DFT results

## Sr2AgMg (#11)
PET-MAD-S 1.6 (machine-learned potential) results
heat of formation: -0.15 eV/atom

## epsilon1-copper germanide
DFT (r2SCAN) results
heat of formation: 0.01 eV/atom